At the HSE06 level, the neutral point defect V(S) (site 5 of 7) in triclinic ordered Mg0.125Zn0.875S0.875Te0.125 [P1, #1] (32-atom simulation cell) shows an average outward breathing displacement of the defect's nearest neighbours of -0.012 Å and a largest atomic shift in the host crystal of 0.632 Å.

According to r2SCAN, the neutral point defect Al(Pt) (site 2 of 3) in tetragonal Y2Pt4Al3Ge [P-4m2, #115] (30-atom simulation cell) has an average outward breathing displacement of the defect's nearest neighbours of 0.087 Å and a largest atomic shift in the host crystal of 0.122 Å.

At the r2SCAN level, the neutral point defect V(Ba) in double perovskite Ba2CdTeO6 (30-atom simulation cell) shows an average outward breathing displacement of the defect's nearest neighbours of 0.076 Å and a largest atomic shift in the host crystal of 0.117 Å.

According to r2SCAN, the neutral point defect Ni(Ga) (4-fold site) in tetragonal ordered LaNi2In0.5Ga1.5 [P-4m2, #115] (30-atom simulation cell) has an average outward breathing displacement of the defect's nearest neighbours of 0.002 Å and a largest atomic shift in the host crystal of 0.146 Å.

At the r2SCAN level, the neutral point defect Al(Mg) in tetragonal MgPtAl5 [P4/mmm, #123] (28-atom simulation cell) shows an average outward breathing displacement of the defect's nearest neighbours of -0.036 Å and a largest atomic shift in the host crystal of 0.106 Å.

According to r2SCAN, a neutral Ti-on-As antisite in BaTiAs2O8 [P-3] (36-atom cell) has an average outward breathing displacement of the defect's nearest neighbours of 0.121 Å and a largest atomic shift in the host crystal of 0.188 Å.

According to r2SCAN, the neutral point defect V(Ga) (site 1 of 5) in tetragonal Y2PdGa7 [P4mm, #99] (30-atom simulation cell) has an average outward breathing displacement of the defect's nearest neighbours of -0.261 Å and a largest atomic shift in the host crystal of 0.274 Å.

According to r2SCAN, the neutral point defect P(As) (site 2 of 5) in monoclinic ordered In0.125Al0.875P0.125As0.875 [Cm, #8] (32-atom simulation cell) has an average outward breathing displacement of the defect's nearest neighbours of -0.051 Å and a largest atomic shift in the host crystal of 0.059 Å.

According to r2SCAN, a neutral Bi vacancy in CaBi2O6 [P-31m] (27-atom cell) has an average outward breathing displacement of the defect's nearest neighbours of -0.306 Å and a largest atomic shift in the host crystal of 0.943 Å.

At the r2SCAN level, the neutral point defect V(P) (next to 2 Al and 2 Ga) in monoclinic ordered Ga0.625Al0.375P0.25As0.75 [Pm, #6] (32-atom simulation cell) shows an average outward breathing displacement of the defect's nearest neighbours of -0.118 Å and a largest atomic shift in the host crystal of 0.404 Å.

According to r2SCAN, the neutral point defect V(Nb) in monoclinic LaHfNbN3 [P21/m, #11] (24-atom simulation cell) has an average outward breathing displacement of the defect's nearest neighbours of 0.121 Å and a largest atomic shift in the host crystal of 0.189 Å.

According to r2SCAN, a neutral Ge vacancy (8-fold site) in Hf5Ge4 [P63/mcm] (36-atom cell) has an average outward breathing displacement of the defect's nearest neighbours of -0.059 Å and a largest atomic shift in the host crystal of 0.076 Å.

At the r2SCAN level, a neutral Au vacancy (next to 6 Sb) in Au4GeSb3 [Pm-3m] (32-atom cell) shows an average outward breathing displacement of the defect's nearest neighbours of 0.126 Å and a largest atomic shift in the host crystal of 0.126 Å.

According to r2SCAN, the neutral point defect V(Cr) in cubic Cr2Ru [Fd-3m, #227] (24-atom simulation cell) has an average outward breathing displacement of the defect's nearest neighbours of -0.166 Å and a largest atomic shift in the host crystal of 0.174 Å.

At the PBEsol level, a neutral In vacancy in InAlSe2 [Cc] (32-atom cell) shows an average outward breathing displacement of the defect's nearest neighbours of -0.052 Å and a largest atomic shift in the host crystal of 0.287 Å.

According to r2SCAN, the neutral point defect Y(In) in cubic YNi4In [F-43m, #216] (24-atom simulation cell) has an average outward breathing displacement of the defect's nearest neighbours of 0.020 Å and a largest atomic shift in the host crystal of 0.065 Å.

At the r2SCAN level, a neutral Rb-on-K antisite in Rb2KNbO4 [I-42m] (32-atom cell) shows an average outward breathing displacement of the defect's nearest neighbours of 0.048 Å and a largest atomic shift in the host crystal of 0.073 Å.

At the PBEsol level, the neutral point defect V(Co) (12-fold site) in tetragonal MnCo2Ga4 [P4/mmm, #123] (28-atom simulation cell) shows an average outward breathing displacement of the defect's nearest neighbours of -0.015 Å and a largest atomic shift in the host crystal of 0.037 Å.

At the r2SCAN level, the neutral point defect V(O) (next to 2 Hf and 2 Zn) in monoclinic Zn4HfSnO8 [P2/m, #10] (28-atom simulation cell) shows an average outward breathing displacement of the defect's nearest neighbours of -0.169 Å and a largest atomic shift in the host crystal of 1.034 Å.

According to r2SCAN, the neutral point defect V(Cu) (site 2 of 2) in tetragonal Ti2RhPtCu2Al2 [P-4m2, #115] (32-atom simulation cell) has an average outward breathing displacement of the defect's nearest neighbours of -0.055 Å and a largest atomic shift in the host crystal of 0.104 Å.

According to r2SCAN, the neutral point defect V(Au) (site 1 of 3) in orthorhombic PdAu3 [Pmm2, #25] (32-atom simulation cell) has an average outward breathing displacement of the defect's nearest neighbours of -0.053 Å and a largest atomic shift in the host crystal of 0.095 Å.

At the r2SCAN level, the neutral point defect V(Zn) (site 2 of 3) in tetragonal Au4Zn3In [P4/mmm, #123] (32-atom simulation cell) shows an average outward breathing displacement of the defect's nearest neighbours of -0.104 Å and a largest atomic shift in the host crystal of 0.109 Å.

According to r²SCAN+rVV10, the neutral point defect V(Sb) in trigonal GeBi2Sb2Te7 [P-3m1, #164] (36-atom simulation cell) has an average outward breathing displacement of the defect's nearest neighbours of 0.035 Å and a largest atomic shift in the host crystal of 0.217 Å.

According to rev-vdW-DF2, a neutral Mo-on-Se antisite (site 2 of 5) in TaMo3S3Se5 [P3m1] (36-atom cell) has an average outward breathing displacement of the defect's nearest neighbours of -0.162 Å and a largest atomic shift in the host crystal of 0.162 Å.